amorphous-phase InGaZnO<sub>4</sub>, In atom (neighbours O at 2.09, 2.11, 2.14, 2.17 and 2.21 Å; nearest metal Zn at 3.12 Å; 5.17 Å from the defect) at an O vacancy (charge +1; the missing O was bonded to 1 In, 1 Ga and 1 Zn; nearest metals In at 1.9 Å, Zn at 2.1 Å, Ga at 2.3 Å, In at 3.0 Å and In at 3.4 Å); HSE06 on r²SCAN geometries (remark: a learned potential made the glass; it may ionize in a larger cell; this form is never the stable one in HSE06); local s spin magnetization inside the PAW sphere 0.004 electrons; p component of the local spin magnetization in the PAW sphere 0.001 electrons; d spin density integrated over the atom's PAW sphere 0.001 electrons